Relaxed structures from a DFT study of an O vacancy near the interface of amorphous HfO2 on amorphous Al2O3

They can include metastable forms and reference structures, such as a clean host or a free molecule. Learned potentials proposed many of the starting structures, and made any amorphous part.

A periodic cell (Al104Hf80O315, charge +1, net moment 1 μB), relaxed in HSE06:
499
Lattice="11 11 0 -11 11 0 0 0 23.3476" pbc="T T T"
Al 3.312 7.171 0.016
Al 3.314 18.168 0.012
O 0.762 15.526 0.149
O 0.76 4.521 0.151
Hf 0.049 6.557 0.244
Hf 0.053 17.562 0.229
Hf 1.195 9.513 0.342
Hf 1.196 20.508 0.347
Hf -6.298 13.293 0.428
Hf 4.701 13.297 0.436
O -1.322 3.069 0.51
O 3.764 5.464 0.529
O -8.59 11.179 0.537
O 2.415 11.181 0.53
O -1.321 14.079 0.508
O 3.76 16.461 0.523
O -3.841 7.289 0.573
O 7.137 7.264 0.613
Hf -2.826 12.846 0.794
Hf 8.176 12.833 0.798
Hf -6.468 9.995 0.968
Hf 4.522 9.999 0.97
Hf 8.082 8.94 1.085
Hf -2.914 8.958 1.083
O 1.753 18.608 1.149
O 1.75 7.618 1.158
O -0.926 8.244 1.154
O -0.928 19.232 1.156
O -6.571 7.828 1.325
O 4.423 7.829 1.332
O -2.398 10.995 1.471
O 8.594 10.976 1.48
O -3.541 5.007 1.581
O -3.537 15.983 1.571
O 0.998 1.948 1.686
O 1 12.95 1.677
O -4.669 9.833 1.795
O 6.322 9.822 1.799
Hf -5.656 5.809 1.858
Hf 5.342 5.818 1.857
O -5.938 14.756 1.949
O -0.825 5.639 2.006
O -6.589 12.152 1.999
O 4.399 12.15 2.002
O 5.06 14.753 1.955
O -0.811 16.654 2.014
Hf 0.069 3.78 2.15
Hf 0.085 14.779 2.146
O 0.882 9.88 2.349
O 0.898 20.826 2.365
O -7.554 9.94 2.635
O 3.429 9.937 2.638
O -3.94 12.767 2.605
O 7.064 12.756 2.617
Hf -8.649 11.721 2.751
Hf 2.35 11.73 2.755
Hf 2.904 19.003 3.046
O 1.63 4.428 3.055
Hf 2.892 8.002 3.063
O 1.635 15.4 3.072
Hf -0.343 8.37 3.156
O -2.547 9.047 3.166
O 8.442 9.008 3.168
Hf -0.32 19.29 3.161
Hf -2.574 5.274 3.323
O 3.904 6.284 3.329
Hf -2.565 16.26 3.294
O 3.9 17.28 3.316
Hf -3.604 10.901 3.368
Hf 7.396 10.884 3.358
O -1.465 3.493 3.529
O -4.405 6.475 3.487
O -1.452 14.494 3.53
O -4.386 17.454 3.513
Hf -5.715 13.626 3.649
O 1.17 7.216 3.7
Hf 5.288 13.645 3.67
O 1.21 18.149 3.684
O -7.529 12.834 4.122
O 3.481 12.832 4.142
O -1.578 6.974 4.181
O -1.582 17.936 4.213
O -3.921 3.967 4.324
O -3.897 14.981 4.342
O -9.743 11.835 4.439
O 1.258 11.877 4.449
O -2.027 11.586 4.484
O 8.964 11.553 4.48
Hf 2.605 5.144 4.606
O -6.483 15.232 4.59
O 4.496 15.243 4.61
Hf 2.579 16.196 4.613
Hf -3.534 7.936 4.731
Hf 7.47 7.927 4.748
O -4.633 9.754 4.723
O 6.398 9.752 4.758
O -7.782 8.525 4.934
O 3.233 8.534 4.944
O -0.23 9.179 4.989
Hf 8.383 13.507 5.04
O -0.239 20.124 4.982
O -4.54 12.567 5.135
Hf -2.606 13.523 5.052
O 6.446 12.571 5.157
Hf -0.23 11.126 5.493
Hf 10.759 11.086 5.473
O 1.883 3.513 5.568
Hf -5.297 5.564 5.631
O 1.897 14.547 5.601
Hf -5.282 16.558 5.614
O -3.258 6.039 5.732
O 5.745 7.581 5.845
O -3.261 17.057 5.815
O -5.231 7.59 5.868
O 1.347 6.063 6.047
Hf -6.372 9.27 6.016
Hf 4.643 9.29 6.02
O -0.933 5.111 6.139
Hf -0.464 7.197 6.09
O -6.842 11.243 6.055
O 4.169 11.268 6.092
Hf -8.383 12.626 6.084
Hf 2.625 12.651 6.096
O 1.277 17.073 6.064
O -0.725 2.061 6.171
O -2.421 8.611 6.221
O -0.722 13.102 6.21
O -0.981 16.096 6.206
Hf -0.56 18.172 6.154
O -2.411 19.56 6.275
O 3.785 16.905 6.449
O 3.823 5.809 6.494
O -9.596 11.012 6.826
O 1.405 11.043 6.839
O -2.886 3.183 6.896
O -6.702 13.774 6.923
O -2.898 14.171 6.924
Hf 0.635 4.14 7.02
O 4.341 13.817 7.005
Hf 0.627 15.142 7.041
Hf -5.364 12.218 7.15
Hf 5.648 12.245 7.182
O 0.922 8.211 7.329
O -1.107 10.635 7.417
O 9.898 10.617 7.41
O 0.831 19.192 7.372
O -4.731 5.012 7.504
Hf -2.576 5.122 7.473
O -3.278 11.818 7.501
O 7.728 11.824 7.501
O -4.751 15.993 7.507
Hf -2.645 16.089 7.522
Hf -3.084 9.832 7.579
Hf 7.92 9.842 7.592
Hf 2.52 17.973 7.649
Hf 2.567 6.949 7.657
O -5.132 10.118 7.673
O 5.881 10.12 7.687
O 1.587 2.433 7.835
O -7.338 8.716 7.833
O 3.705 8.695 7.832
O -1.418 6.943 7.856
O 1.583 13.442 7.852
O -1.498 17.85 7.983
Hf -1.575 1.806 8.072
Hf -1.596 12.797 8.094
O -0.938 3.809 8.413
O 1.484 5.353 8.409
Hf 0.639 9.944 8.365
O 1.502 16.347 8.419
Hf 0.659 20.971 8.367
O -0.97 14.849 8.484
Hf -6.211 15.029 8.517
O -7.178 11.789 8.646
Hf 4.895 15.033 8.625
O 3.868 11.795 8.675
O -5.073 13.341 8.845
O 6.004 13.355 8.926
O 4.077 5.924 9.264
O 4.137 16.895 9.318
O -0.008 0.81 9.371
O -2.625 9.247 9.372
O 8.388 9.273 9.394
Hf 4.277 9.934 9.412
Hf -6.724 9.955 9.419
O -0.02 11.818 9.386
O -2.622 5.488 9.528
Hf -8.796 12.669 9.617
Hf 2.219 12.657 9.615
O 3.168 3.53 9.692
O 2.119 10.345 9.743
O 3.2 14.509 9.675
O -2.864 16.399 9.701
O -8.878 10.35 9.769
Hf -1.582 7.34 9.866
O -0.016 8.697 9.926
O 2.252 18.318 9.944
Hf -1.507 18.433 9.91
O -2.124 2.179 9.993
O 2.231 7.326 9.951
O -5.221 8.487 10.007
O 5.775 8.458 10.014
O -2.142 13.186 10.012
O 0.007 19.709 9.96
Hf 2.158 5.241 10.296
Hf 2.241 16.239 10.289
O 5.839 10.946 10.431
O -5.154 11.003 10.418
Hf -1.428 4.059 10.516
O -5.306 15.063 10.529
O 0.768 3.797 10.563
O 0.819 14.808 10.581
Hf -1.337 15.008 10.558
Hf -5.41 12.975 10.845
O 5.621 14.985 10.787
Hf 4.483 7.148 10.851
Hf -6.461 7.162 10.87
Hf 5.593 12.902 10.876
O -0.478 6.056 11.007
O -0.542 17.03 11.017
Hf -3.775 9.626 11.063
Hf 7.22 9.612 11.082
Al -4.04 16.102 11.055
O -7.348 8.981 11.245
O 3.627 8.97 11.235
Hf -0.818 0.857 11.303
Hf -0.807 11.831 11.312
O -7.279 12.541 11.253
O 3.71 12.507 11.253
Hf 1.513 8.896 11.354
Hf 1.552 19.927 11.399
O -2.636 7.886 11.49
O -2.617 18.882 11.511
O 1.276 1.458 11.586
O 1.285 12.45 11.595
O -2.75 11.275 11.762
O 8.233 11.273 11.774
O 6.213 6.467 11.898
O -2.763 4.436 12.04
O 3.209 5.951 11.996
O -4.861 6.501 12.015
O 3.226 16.953 12.015
O -0.846 2.712 12.115
Al -4.491 4.758 12.053
O -0.02 10.118 12.124
O -0.816 13.719 12.107
O -2.821 15.402 12.082
O -0.025 21.126 12.114
Al 0.857 3.187 12.234
Al 0.902 14.17 12.241
Al -8.265 12.228 12.728
Al 2.746 12.201 12.735
O -4.561 13.081 12.678
O 6.462 13.083 12.697
Al -0.261 6.271 12.766
O 1.115 7.445 12.829
Al -0.251 17.255 12.774
O 1.106 18.435 12.816
Al -3.519 7.333 12.968
O -4.178 9.093 12.988
O 6.807 9.063 13.005
Al -3.527 18.305 12.968
O 0.65 4.788 13.109
O 0.649 15.764 13.107
O -8.876 10.44 13.181
O 2.124 10.465 13.231
Al -2.913 12.339 13.303
Al 8.115 12.343 13.327
O 2.226 2.913 13.356
O 2.248 13.895 13.382
O -1.941 17.303 13.542
O -1.936 6.331 13.551
Al 2.734 6.604 13.602
O 4.256 11.632 13.644
Al 2.751 17.593 13.637
O -6.798 11.666 13.69
O 9.816 11.742 13.671
O -1.182 11.769 13.659
O -4.43 4.594 13.846
Al -10.675 10.673 13.873
Al 0.33 10.684 13.886
Al -2.69 15.558 13.935
Al -2.64 4.546 13.963
O -7.472 8.186 13.993
O 3.533 8.181 13.992
Al -5.387 12.544 14.183
Al 5.62 12.552 14.19
O -2.371 2.815 14.294
Al -7.443 10.009 14.257
Al 3.576 10.012 14.264
O -2.418 13.832 14.266
O 4.507 5.858 14.382
O -3.988 11.469 14.494
O 7.014 11.478 14.52
O 4.365 16.871 14.502
Al 1.547 4.067 14.683
O 6.768 7.232 14.715
O -4.246 7.306 14.732
Al -4.177 9.71 14.654
Al 6.824 9.723 14.656
Al 1.51 15.077 14.69
O 0.863 1.188 14.874
Al -0.781 2.114 14.909
O 0.841 12.201 14.906
Al -0.813 13.125 14.905
Al -6.107 7.542 15.024
Al 4.902 7.525 14.995
O 2.04 5.803 15.065
Al 5.386 15.614 15.13
Al -5.459 15.678 15.095
O 1.937 16.828 15.074
O -0.195 9.639 15.21
O -0.201 20.629 15.203
O -0.152 3.8 15.34
O -5.837 9.499 15.267
O 5.176 9.476 15.278
O -5.681 13.903 15.286
O -0.186 14.802 15.339
O 5.218 13.801 15.39
O -2.787 9.18 15.613
O 8.205 9.159 15.603
O -2.577 5.196 15.789
O -8.004 10.736 15.774
O 3.077 10.819 15.776
O -2.594 16.201 15.788
Al -2.797 7.3 15.884
Al -2.794 18.286 15.882
O 2.422 3.157 15.982
Al -8.812 12.308 16.038
Al 2.18 12.346 16.043
O 2.388 14.194 15.997
O -1.022 7.075 16.192
O -1.022 18.069 16.188
Al -1.688 10.41 16.346
Al 9.313 10.398 16.339
O -1.399 12.21 16.298
O 9.637 12.196 16.308
Al -0.756 5.172 16.424
Al -0.767 16.175 16.426
Al 0.05 8.451 16.498
Al 0.05 19.449 16.497
O 4.317 7.3 16.652
O -6.657 7.381 16.695
Al 2.289 6.249 16.807
Al 2.242 17.244 16.811
O -5.143 15.88 16.893
O 5.857 15.885 16.872
Al -6.655 10.32 16.959
Al 4.332 10.318 17.011
O 1.626 7.917 17.14
O -5.766 11.806 17.063
Al -5.492 13.47 17.079
O 1.619 18.915 17.145
Al 5.506 13.401 17.161
Al -3.361 4.645 17.32
O 0.727 5.503 17.331
O 5.308 11.725 17.35
Al -3.358 15.669 17.347
O 7.249 13.84 17.351
O -3.751 13.86 17.361
O 0.706 16.494 17.351
O -3.628 7.184 17.487
O -3.643 18.156 17.474
O -0.651 9.702 17.625
O -2.987 10.971 17.619
O 8.005 10.962 17.59
Al 8.507 12.639 17.552
Al -2.507 12.651 17.562
O -0.656 20.691 17.624
O -8.541 12.527 17.747
O 2.49 12.548 17.747
Al 2.541 3.364 17.774
Al 5.611 7.609 17.794
Al -5.361 7.67 17.821
Al 2.543 14.388 17.785
O -1.407 4.367 17.925
O 3.185 5.164 17.902
O -1.43 15.385 17.929
O 3.191 16.186 17.886
O 5.512 9.327 18.002
O -5.435 9.405 18.011
O -8.006 10.07 18.206
O 2.948 10.071 18.201
Al 4.891 4.976 18.449
O -6.591 14.157 18.387
O 4.406 14.181 18.402
Al 4.907 16.006 18.437
Al 2.109 8.653 18.683
Al -4.062 10.216 18.739
Al 6.849 10.259 18.678
Al 2.133 19.662 18.672
O 1.17 3.541 18.939
O 1.169 14.545 18.948
Al 0.162 5.046 19.016
Al 0.154 16.045 19.032
O -1.874 2.039 19.122
O -3.375 5.114 19.055
O -1.87 13.058 19.124
O -3.379 16.136 19.084
O -5.659 6.605 19.169
O 5.312 6.583 19.163
Al -0.3 10.381 19.229
Al -0.304 21.376 19.227
Al -2.981 6.945 19.27
Al -8.319 11.504 19.251
Al 2.69 11.511 19.25
Al -2.993 17.982 19.269
O -1.258 6.845 19.5
O -3.32 8.831 19.533
O 7.63 8.867 19.49
O -1.272 17.892 19.504
Al -2.171 3.827 19.574
O -10.145 11.631 19.567
O 0.864 11.635 19.56
Al -2.182 14.843 19.585
O 0.667 8.98 19.664
O 0.689 19.99 19.656
O 3.055 7.93 19.947
O 3.063 18.925 19.943
O 1.13 6.252 19.952
O 1.121 17.257 19.954
O -4.289 11.432 20.08
O 6.703 11.429 20.085
Al 1.002 2.312 20.197
Al 1.012 13.31 20.2
O -8.244 12.998 20.273
O 2.764 13.003 20.276
O -5.65 15.44 20.253
O 5.359 15.452 20.254
O -1.549 10.791 20.377
O 9.45 10.773 20.384
Al -7.023 14.218 20.382
Al 3.987 14.227 20.38
Al 0.013 18.563 20.443
O -0.723 4.208 20.538
Al 0.009 7.543 20.45
O -7.215 10.651 20.542
O 3.786 10.653 20.531
Al -2.73 12.29 20.523
Al 8.266 12.274 20.523
O -0.732 15.229 20.541
Al 2.697 6.316 20.78
Al 2.693 17.32 20.774
O -3.162 14.044 20.853
O 7.843 14.038 20.852
Al -5.275 6.095 20.979
Al 5.726 6.1 20.966
O -3.72 6.96 21.006
O -3.738 18 20.995
O 2.992 4.54 21.125
Al -7.015 8.897 21.14
Al 3.982 8.899 21.14
O 2.993 15.546 21.116
Al -3.741 8.694 21.239
Al 7.247 8.738 21.203
Al -5.709 11.312 21.246
Al 5.286 11.318 21.251
O -5.927 13.252 21.41
O 5.076 13.26 21.415
O -5.324 9.377 21.525
O 5.663 9.39 21.539
Al -4.614 14.498 21.63
Al 6.396 14.496 21.639
O -6.671 6.978 21.712
O 4.327 6.977 21.709
O 0.497 2.419 21.915
O 0.495 13.427 21.91
Al -1.45 10.642 22.122
Al 9.547 10.628 22.129
O 0.062 8.073 22.159
O 0.068 19.087 22.155
O -2.512 12.025 22.298
O 8.482 12.012 22.302
Al -0.616 3.873 22.352
O -4.61 5.1 22.407
O 1.946 6.356 22.427
O -2.599 9.327 22.433
O 8.388 9.316 22.433
Al -0.617 14.878 22.352
O -4.6 16.107 22.386
O 1.945 17.357 22.418
O -1.551 5.533 22.72
O -1.554 16.54 22.723
O -7.871 8.98 22.781
O 3.127 8.981 22.781
Al 2.513 4.579 22.897
O -10.929 10.949 22.897
O 0.082 10.955 22.876
Al 2.515 15.579 22.89
O -5.825 11.401 23.023
O 5.169 11.408 23.029
O -8.163 13.817 23.234
O 2.837 13.819 23.228
Al 1.358 1.577 23.293
Al -3.222 5.741 23.316
Al 1.362 12.576 23.286
O -4.374 13.736 23.287
O 6.631 13.729 23.298
Al -3.226 16.739 23.313

A periodic cell (Al104Hf80O315), relaxed in HSE06:
499
Lattice="11 11 0 -11 11 0 0 0 23.3476" pbc="T T T"
Al 3.31 7.167 0.005
Al 3.314 18.168 0.01
O 0.76 4.523 0.147
Hf 0.052 6.557 0.238
O 0.765 15.523 0.157
Hf 0.052 17.558 0.233
Hf 1.192 9.508 0.343
Hf 1.194 20.505 0.337
Hf -6.297 13.3 0.417
Hf 4.707 13.311 0.446
O -1.323 3.073 0.509
O 3.764 5.461 0.519
O -8.592 11.179 0.53
O 2.418 11.175 0.535
O -1.316 14.075 0.515
O 3.762 16.462 0.525
O -3.844 7.288 0.589
O 7.131 7.255 0.622
Hf -2.828 12.847 0.79
Hf 8.178 12.834 0.8
Hf -6.47 9.999 0.962
Hf 4.522 9.994 0.953
Hf 8.076 8.935 1.079
Hf -2.912 8.961 1.082
O 1.751 7.61 1.152
O -0.921 8.248 1.152
O 1.753 18.608 1.15
O -0.939 19.22 1.158
O -6.571 7.831 1.323
O 4.423 7.827 1.319
O -2.4 10.997 1.472
O 8.594 10.974 1.478
O -3.536 5.006 1.585
O -3.532 15.976 1.569
O 0.995 1.949 1.681
O 1.008 12.946 1.689
Hf 5.346 5.82 1.846
O -4.671 9.836 1.791
O 6.32 9.822 1.791
Hf -5.653 5.819 1.859
O -5.936 14.758 1.942
O -0.82 5.645 2.009
O -6.595 12.158 1.99
O 4.399 12.167 2.012
O 5.066 14.764 1.965
O -0.809 16.647 2.017
Hf 0.069 3.782 2.145
Hf 0.087 14.775 2.152
O 0.899 9.86 2.357
O 0.892 20.827 2.357
O -7.557 9.941 2.629
O 3.446 9.938 2.631
O -3.944 12.765 2.599
O 7.064 12.755 2.617
Hf -8.651 11.722 2.746
Hf 2.36 11.726 2.763
Hf 2.901 19.004 3.042
O 1.632 4.423 3.05
Hf 2.895 8.005 3.052
O 1.636 15.402 3.077
Hf -0.337 8.351 3.155
O -2.549 9.042 3.164
O 8.439 9.008 3.164
Hf -0.324 19.296 3.159
Hf -2.574 5.271 3.326
O 3.905 6.286 3.32
Hf -2.565 16.256 3.295
O 3.899 17.281 3.316
Hf -3.606 10.901 3.366
Hf 7.395 10.882 3.353
O -1.464 3.491 3.528
O -4.405 6.473 3.491
O -1.452 14.49 3.532
O -4.387 17.452 3.506
Hf -5.718 13.627 3.643
O 1.18 7.2 3.694
Hf 5.286 13.645 3.675
O 1.206 18.156 3.683
O -7.53 12.831 4.118
O -1.579 6.968 4.185
O 3.479 12.835 4.151
O -1.584 17.937 4.208
O -3.918 3.966 4.327
O -3.899 14.976 4.338
O -9.745 11.834 4.436
O -2.027 11.58 4.482
O 8.96 11.552 4.481
O 1.262 11.867 4.453
Hf 2.599 5.153 4.601
O -6.488 15.232 4.582
O 4.496 15.244 4.618
Hf 2.582 16.195 4.62
Hf -3.536 7.935 4.731
Hf 7.467 7.926 4.743
O -4.636 9.75 4.718
O 6.394 9.751 4.749
O -7.785 8.528 4.929
O 3.23 8.543 4.932
O -0.228 9.169 4.984
Hf 8.381 13.505 5.042
O -0.244 20.127 4.98
O -4.541 12.561 5.127
Hf -2.607 13.517 5.052
O 6.444 12.573 5.16
Hf -0.23 11.117 5.495
Hf 10.759 11.087 5.475
O 1.884 3.516 5.565
Hf -5.299 5.563 5.642
O 1.897 14.545 5.604
Hf -5.288 16.558 5.606
O -3.262 6.04 5.741
O 5.742 7.582 5.837
O -3.264 17.055 5.806
O -5.232 7.59 5.87
O 1.337 6.063 6.046
Hf -6.376 9.267 6.016
Hf 4.639 9.29 6.015
O -0.94 5.108 6.143
Hf -0.473 7.196 6.098
O -6.845 11.239 6.05
O 4.168 11.268 6.089
Hf -8.384 12.625 6.081
Hf 2.623 12.648 6.105
O 1.273 17.071 6.063
O -0.728 2.062 6.171
O -2.421 8.61 6.22
O -0.723 13.095 6.206
O -0.985 16.09 6.197
Hf -0.563 18.168 6.15
O -2.415 19.559 6.27
O 3.781 16.915 6.447
O 3.815 5.818 6.477
O -9.6 11.009 6.825
O 1.402 11.037 6.841
O -2.89 3.18 6.899
O -6.703 13.768 6.917
O -2.901 14.167 6.92
Hf 0.632 4.136 7.017
O 4.342 13.818 7.012
Hf 0.621 15.138 7.042
Hf -5.365 12.212 7.145
Hf 5.645 12.242 7.188
O 0.914 8.208 7.332
O -1.107 10.629 7.419
O 9.894 10.618 7.407
O 0.828 19.193 7.366
O -4.735 5.009 7.513
Hf -2.579 5.117 7.48
O -3.278 11.813 7.491
O 7.725 11.822 7.505
O -4.757 15.988 7.494
Hf -2.647 16.087 7.518
Hf -3.085 9.828 7.582
Hf 7.917 9.839 7.59
Hf 2.561 6.947 7.658
O -5.132 10.113 7.669
O 5.879 10.118 7.677
Hf 2.509 17.974 7.652
O 1.584 2.428 7.829
O -7.34 8.712 7.832
O 3.697 8.695 7.822
O -1.427 6.94 7.861
O 1.579 13.438 7.854
O -1.494 17.846 7.973
Hf -1.576 1.801 8.075
Hf -1.598 12.794 8.096
O -0.939 3.804 8.414
O 1.478 5.348 8.404
Hf 0.638 9.941 8.374
O 1.504 16.338 8.415
Hf 0.654 20.968 8.372
O -0.976 14.845 8.479
Hf -6.209 15.024 8.516
O -7.18 11.781 8.64
Hf 4.897 15.024 8.641
O 3.863 11.791 8.665
O -5.072 13.333 8.837
O 6.004 13.347 8.936
O 4.072 5.919 9.25
O 4.144 16.89 9.328
O -0.011 0.806 9.371
O -2.628 9.241 9.373
O 8.386 9.266 9.386
Hf -6.728 9.949 9.421
Hf 4.271 9.93 9.409
O -0.018 11.814 9.384
O -2.622 5.48 9.534
Hf -8.796 12.667 9.614
Hf 2.218 12.653 9.619
O 3.164 3.528 9.68
O 2.12 10.346 9.742
O 3.195 14.508 9.675
O -2.875 16.413 9.678
O -8.88 10.343 9.767
Hf -1.58 7.335 9.872
O 2.227 7.322 9.936
O -0.018 8.692 9.932
O 2.239 18.31 9.929
Hf -1.519 18.418 9.912
O -2.124 2.173 9.995
O -5.223 8.482 10.008
O 5.765 8.457 9.991
O -2.149 13.174 10.005
O -0.001 19.703 9.957
Hf 2.155 5.238 10.292
Hf 2.237 16.238 10.291
O 5.834 10.939 10.423
O -5.154 10.997 10.413
Hf -1.423 4.05 10.521
O -5.307 15.06 10.515
O 0.773 3.783 10.558
O 0.818 14.818 10.594
Hf -1.347 15.003 10.568
Hf 4.485 7.144 10.839
Hf -5.401 12.972 10.839
O 5.62 14.973 10.798
Hf -6.453 7.154 10.876
Hf 5.6 12.887 10.89
O -0.474 6.044 11.004
Al -4.043 16.104 11.047
O -0.563 17.027 11.034
Hf -3.774 9.625 11.068
Hf 7.213 9.598 11.079
O -7.357 8.967 11.241
O 3.625 8.963 11.23
O -7.276 12.547 11.24
Hf -0.819 0.848 11.307
Hf -0.802 11.822 11.315
O 3.713 12.505 11.251
Hf 1.513 8.883 11.368
Hf 1.539 19.906 11.401
O -2.634 7.882 11.492
O -2.638 18.872 11.496
O 1.283 1.446 11.582
O 1.29 12.452 11.594
O -2.742 11.26 11.766
O 8.234 11.259 11.768
O 6.201 6.476 11.873
O -2.761 4.422 12.043
O 3.208 5.946 11.982
O -4.854 6.49 12.018
O -2.807 15.393 12.037
O 3.221 16.957 12.013
O -0.837 2.704 12.116
Al -4.488 4.747 12.061
O -0.011 10.114 12.126
O -0.815 13.704 12.095
O -0.02 21.119 12.113
Al 0.868 3.173 12.231
Al 0.895 14.175 12.253
Al -8.253 12.215 12.72
Al 2.747 12.205 12.738
O -4.544 13.065 12.661
O 6.469 13.059 12.709
Al -0.248 6.262 12.766
O 1.118 7.438 12.817
Al -0.304 17.242 12.806
O 1.085 18.42 12.815
Al -3.512 7.325 12.971
O -4.183 9.083 12.988
O 6.796 9.062 12.99
Al -3.539 18.29 12.98
O 0.656 4.773 13.098
O 0.63 15.761 13.129
O -8.874 10.435 13.192
O 2.124 10.47 13.239
Al -2.899 12.338 13.311
Al 8.112 12.305 13.339
O 2.234 2.9 13.357
O 2.247 13.898 13.384
O -1.929 6.318 13.547
Al 2.799 6.573 13.621
O -6.77 11.632 13.643
O 4.258 11.628 13.636
O -1.996 17.338 13.564
Al 2.735 17.592 13.632
O 9.82 11.73 13.667
O -1.169 11.764 13.657
O -4.428 4.573 13.85
Al -10.665 10.67 13.875
Al 0.336 10.689 13.893
Al -2.947 15.513 13.941
Al -2.635 4.528 13.965
O -7.471 8.18 13.993
O 3.532 8.191 13.997
Al -5.387 12.546 14.163
Al 5.632 12.518 14.202
O -2.378 2.792 14.293
Al -7.43 10.008 14.258
Al 3.579 10.015 14.27
O -2.399 13.825 14.257
O 4.476 5.873 14.377
O 7.015 11.431 14.524
O -3.989 11.466 14.493
O 4.376 16.855 14.493
Al 1.539 4.069 14.678
O -4.245 7.295 14.729
O 6.744 7.331 14.744
Al -4.181 9.71 14.652
Al 6.828 9.653 14.673
Al 1.506 15.084 14.707
O 0.861 1.193 14.871
Al -0.782 2.108 14.904
O 0.845 12.204 14.916
Al -0.813 13.143 14.911
Al -5.357 15.652 14.914
Al -6.107 7.525 15.017
Al 4.889 7.518 15.013
O 2.018 5.806 15.062
Al 5.385 15.591 15.134
O 1.956 16.832 15.076
O -0.196 9.638 15.21
O -0.173 20.636 15.211
O -0.168 3.804 15.326
O -5.835 9.493 15.275
O 5.162 9.491 15.302
O -5.751 13.858 15.28
O 5.236 13.768 15.409
O -0.159 14.787 15.389
O -2.789 9.178 15.608
O 8.237 9.153 15.616
O -2.576 5.187 15.786
O -7.966 10.784 15.768
O 3.089 10.843 15.778
Al -2.802 7.303 15.884
O -2.545 16.248 15.887
Al -2.766 18.251 15.882
O 2.389 3.169 15.992
Al -8.82 12.329 16.038
Al 2.186 12.36 16.045
O 2.425 14.2 15.994
O -1.031 7.076 16.192
O -0.984 18.083 16.207
Al -1.692 10.413 16.343
Al 9.321 10.394 16.349
O -1.404 12.209 16.294
O 9.647 12.195 16.311
Al -0.76 5.174 16.418
Al 0.042 8.452 16.498
Al -0.749 16.177 16.464
Al 0.073 19.458 16.503
O -6.672 7.35 16.687
O 4.28 7.298 16.664
Al 2.29 6.255 16.8
Al 2.296 17.261 16.81
O -5.189 15.848 16.872
O 5.866 15.875 16.872
Al 4.33 10.313 17.008
Al -6.647 10.357 16.975
O 1.612 7.919 17.142
Al -5.505 13.506 17.058
O 1.644 18.927 17.148
O -5.74 11.822 17.175
Al 5.523 13.377 17.18
Al -3.354 4.638 17.318
O 0.718 5.505 17.328
O -3.747 13.877 17.347
Al -3.432 15.697 17.332
O 0.766 16.495 17.348
O 5.339 11.697 17.413
O 7.26 13.833 17.363
O -3.639 7.185 17.481
O -3.663 18.17 17.473
O -0.656 9.705 17.624
O -2.994 10.971 17.61
O 8.014 10.967 17.601
Al 8.526 12.637 17.56
Al -2.52 12.655 17.551
O -0.634 20.703 17.63
O -8.557 12.535 17.75
O 2.517 12.556 17.749
Al 2.524 3.375 17.778
Al 5.595 7.605 17.791
Al -5.374 7.663 17.812
Al 2.576 14.397 17.779
O -1.414 4.369 17.924
O 3.153 5.174 17.92
O 3.224 16.184 17.897
O 5.482 9.316 18.008
O -5.452 9.393 18.005
O -1.31 15.389 18.009
O -8.009 10.083 18.203
O 2.935 10.075 18.194
Al 4.865 4.981 18.42
O -6.622 14.166 18.397
O 4.431 14.171 18.416
Al 4.935 15.998 18.448
Al 2.102 8.656 18.679
Al -4.089 10.235 18.723
Al 6.802 10.295 18.654
Al 2.137 19.672 18.676
O 1.155 3.541 18.946
Al 0.156 5.049 19.012
O 1.235 14.537 18.97
Al 0.205 16.004 19.016
O -1.865 2.043 19.133
O -3.383 5.115 19.053
O -1.877 13.053 19.113
O -3.347 16.149 19.062
O -5.648 6.607 19.17
O 5.296 6.574 19.157
Al -0.301 10.391 19.224
Al -8.321 11.512 19.25
Al 2.694 11.513 19.248
Al -0.301 21.375 19.236
Al -2.996 6.957 19.264
Al -3.009 18.012 19.258
O -1.273 6.862 19.497
O -3.341 8.845 19.52
O 7.58 8.9 19.483
O -1.308 17.986 19.545
Al -2.176 3.831 19.577
O -10.145 11.633 19.576
O 0.867 11.644 19.554
Al -2.149 14.855 19.572
O 0.663 8.988 19.665
O 0.707 20.001 19.674
O 1.118 6.257 19.95
O 3.048 7.934 19.944
O 3.068 18.92 19.938
O 1.104 17.258 19.96
O -4.288 11.432 20.087
O 6.693 11.443 20.093
Al 1.003 2.311 20.2
Al 1.028 13.309 20.218
O -5.634 15.436 20.245
O -8.245 13 20.28
O 2.777 12.985 20.302
O 5.358 15.457 20.265
Al -0.001 7.55 20.445
O -1.547 10.794 20.377
O 9.45 10.774 20.39
Al -7.015 14.219 20.359
Al 3.987 14.226 20.386
O -0.734 4.226 20.542
O 3.795 10.646 20.524
O -7.216 10.651 20.54
Al -2.729 12.298 20.517
Al 8.263 12.273 20.524
Al 0.012 18.578 20.453
O -0.697 15.204 20.561
Al 2.693 6.316 20.765
O -3.145 14.059 20.849
Al 2.685 17.316 20.77
O 7.84 14.041 20.854
Al -5.274 6.104 20.983
Al 5.72 6.098 20.955
O -3.722 6.973 21.007
O -3.759 18.013 20.985
O 2.999 4.543 21.112
Al -7.016 8.897 21.138
Al 3.983 8.897 21.137
O 2.99 15.543 21.121
Al -3.745 8.71 21.228
Al 7.233 8.751 21.194
Al -5.712 11.319 21.243
Al 5.282 11.325 21.259
O -5.925 13.254 21.403
O 5.077 13.271 21.43
O -5.329 9.379 21.534
O 5.654 9.398 21.579
Al -4.607 14.504 21.614
Al 6.398 14.503 21.645
O -6.674 6.979 21.713
O 4.323 6.979 21.702
O 0.49 2.424 21.913
O 0.51 13.413 21.929
Al -1.452 10.644 22.12
Al 9.543 10.628 22.132
O 0.059 8.071 22.156
O 0.087 19.102 22.172
Al -0.621 3.877 22.349
O -2.511 12.029 22.296
O 8.478 12.012 22.305
O -4.606 5.109 22.411
O 1.945 6.352 22.416
O -2.603 9.33 22.431
O 8.384 9.313 22.431
Al -0.608 14.868 22.358
O -4.6 16.111 22.384
O 1.944 17.355 22.42
O -1.554 5.536 22.725
O -1.552 16.541 22.726
O -7.872 8.98 22.779
O 3.118 8.979 22.776
Al 2.514 4.577 22.884
O 0.075 10.945 22.886
O -10.933 10.955 22.9
Al 2.517 15.581 22.895
O -5.826 11.407 23.021
O 5.166 11.423 23.037
O -8.167 13.818 23.228
O 2.842 13.823 23.242
Al 1.354 1.576 23.289
Al -3.221 5.746 23.323
Al 1.377 12.576 23.299
O -4.372 13.739 23.278
O 6.638 13.739 23.304
Al -3.226 16.735 23.311
